Computed values

When electron self-trapping in Cu2Ga2S3Se (C2) is calculated with r2SCAN (remark: no self-trapped carrier was found), the stabilisation energy of the self-trapped state is 0.00 eV. We ran r²SCAN+rVV10 on a hole trapped by its own lattice distortion in O7STe2 (Pmn2_1) and found that its stabilisation energy of the self-trapped state is 0.50 eV, its trap level above the valence band edge is 1.96 eV and its structural distortion energy ΔE_dist is 1.46 eV. We ran r2SCAN on electron self-trapping in BaF4Mg (Cmc2_1) and found that its stabilisation energy of the self-trapped state is 0.46 eV, its level depth from the CBM (E_CBM − E) is 3.64 eV and its structural distortion energy ΔE_dist is 3.18 eV. We ran r2SCAN on electron self-trapping in BaFGaO4Sr2 (I4/mcm) and found that its stabilisation energy of the self-trapped state is 0.29 eV, its level depth from the CBM (E_CBM − E) is 2.23 eV, its structural distortion energy ΔE_dist is 1.94 eV and its barrier height for site-to-site hopping is 0.29 eV.